First-principles data

Compound	Space group	Functional	Result	experimental value
Ho5Tl3	C2/m	DFT (r2SCAN)	ρ 10.51 g/cm^3; energy relative to competing phases 5 meV/atom; DOS at the Fermi level 0.83 per eV per atom	-
Ta6CN2	P-3m1	DFT (r2SCAN)	ρ 15.39 g/cm^3; energy relative to competing phases 78 meV/atom; E_coh 8.06 eV per atom; DOS at the Fermi level 0.41 per eV per atom	-
SrZnGe	P6_3/mmc	DFT-PBE	ρ 4.99 g/cm^3; energy relative to competing phases -78 meV/atom; E_coh 2.69 eV per atom; DOS at the Fermi level 0.18 per eV per atom	-
NaSnS2	R-3m	DFT (r2SCAN)	ρ 3.89 g/cm^3; energy relative to competing phases 91 meV/atom; E_coh 3.37 eV per atom; DOS at the Fermi level 0.58 per eV per atom	-
K2Os3O8	C2/m	DFT (r2SCAN)	ρ 6.85 g/cm^3; energy relative to competing phases 83 meV/atom; E_coh 5.05 eV per atom	-
Ba5Cu2Sb2Te3	R-3m	DFT (r2SCAN)	ρ 5.51 g/cm^3; energy relative to competing phases 28 meV/atom; E_coh 3.94 eV per atom	-
barium tellurite	P2_1/m	r2SCAN+D3	ρ 5.64 g/cm^3; energy relative to competing phases -30 meV/atom	-
Ca2MnSbO6	P21/m	DFT (r2SCAN)	ρ 4.99 g/cm^3; energy relative to competing phases 16 meV/atom	-
manganese carbonate	P2/c	r2SCAN+U+rVV10	ρ 3.61 g/cm^3; energy relative to competing phases 39 meV/atom	MnCO3 (rhodochrosite, R-3c): density 3.6 g/cm³ (mean specific gravity of gem material)
GdBiNb2O8	C2	DFT (r2SCAN)	ρ 7.27 g/cm^3; energy relative to competing phases 9 meV/atom; E_coh 6.34 eV per atom	-
chromium gallium carbide	P6_3/mmc	DFT (r2SCAN)	ρ 6.50 g/cm^3; energy relative to competing phases -40 meV/atom; E_coh 4.46 eV per atom; DOS at the Fermi level 0.37 per eV per atom	density 6.81 g/cm³ (theoretical density from lattice parameters)
ScCuSn	P6_3mc	DFT-PBE	ρ 6.48 g/cm^3; energy relative to competing phases -105 meV/atom; E_coh 4.15 eV per atom; DOS at the Fermi level 0.18 per eV per atom	-
Rb3La2Ta3O12	R-3m	DFT (r2SCAN)	ρ 7.26 g/cm^3; energy relative to competing phases 86 meV/atom; E_coh 6.41 eV per atom	-
Cu2Co3Se4	P-4m2	DFT (r2SCAN)	ρ 5.91 g/cm^3; energy relative to competing phases 81 meV/atom; E_coh 3.76 eV per atom	-
HfCuSiAs	P4/nmm	DFT (r2SCAN)	ρ 9.03 g/cm^3; energy relative to competing phases 11 meV/atom; E_coh 5.04 eV per atom; DOS at the Fermi level 0.149 per eV per atom	-
CaBe(CO3)F2	Pma2	DFT (r2SCAN)	ρ 2.40 g/cm^3; E_coh 5.82 eV per atom	-
RbSbSiO5	Immm	DFT (r2SCAN)	ρ 4.37 g/cm^3; energy relative to competing phases 113 meV/atom; E_coh 4.95 eV per atom	-
Er2Pd2In	P4/mbm	DFT-PBE	ρ 10.09 g/cm^3; energy relative to competing phases -13 meV/atom; DOS at the Fermi level 0.55 per eV per atom	-
KNaSi8	P2/m	r2SCAN+rVV10	ρ 1.99 g/cm^3; E_coh 4.03 eV per atom	-
K4MnOF4	P2_1/m	DFT (r2SCAN)	ρ 2.88 g/cm^3; energy relative to competing phases 40 meV/atom; E_coh 3.98 eV per atom	-
HfTa2W2C5	P3m1	DFT (r2SCAN)	ρ 14.60 g/cm^3; energy relative to competing phases 73 meV/atom; E_coh 8.14 eV per atom; DOS at the Fermi level 0.14 per eV per atom	-
LiBiMo2O8	I-4m2	DFT (r2SCAN)	ρ 5.04 g/cm^3; energy relative to competing phases 58 meV/atom; E_coh 5.13 eV per atom	-
CrAl2	I4/mmm	DFT (r2SCAN)	ρ 4.16 g/cm^3; energy relative to competing phases 80 meV/atom; E_coh 3.69 eV per atom; DOS at the Fermi level 0.20 per eV per atom	-
potassium hexachloroniobate(V)	P-4n2	r2SCAN+rVV10	ρ 2.50 g/cm^3; E_coh 3.73 eV per atom	-
K2MnPdCl6	P21/c	r2SCAN+U	ρ 3.05 g/cm^3	-
lithium iron(III) oxide	P4_32_12	r2SCAN+U	ρ 3.42 g/cm^3; energy relative to competing phases 26 meV/atom	LiFeO2 (cubic, Fm-3m): density 4.368 g/cm³ (single crystal)
rubidium germanium iodide	P2_12_12_1	r2SCAN+rVV10	ρ 4.69 g/cm^3; energy relative to competing phases -16 meV/atom; E_coh 2.74 eV per atom	-
LaIr3B2	P6/mmm	DFT (r2SCAN)	ρ 14.70 g/cm^3; energy relative to competing phases 31 meV/atom; E_coh 6.99 eV per atom; DOS at the Fermi level 0.31 per eV per atom	-
Rb2PbO3	Pnma	DFT (r2SCAN)	ρ 5.79 g/cm^3; energy relative to competing phases -44 meV/atom; E_coh 3.49 eV per atom	density 5.84 g/cm³ (single crystal, X-ray density, X-ray diffraction)
Na4CoO4	P-42_1c	DFT-PBE	ρ 2.89 g/cm^3; energy relative to competing phases 47 meV/atom; E_coh 3.69 eV per atom	Na4CoO4 (triclinic, P-1): density 2.87 g/cm³ (directly measured, not X-ray density)
U3IrSb4	I-42d	DFT-PBE	ρ 11.29 g/cm^3; energy relative to competing phases 46 meV/atom; E_coh 4.92 eV per atom; DOS at the Fermi level 1.91 per eV per atom	-
Ho2NiPt7	Pmm2	DFT (r2SCAN)	ρ 17.86 g/cm^3; energy relative to competing phases 54 meV/atom; DOS at the Fermi level 0.66 per eV per atom	-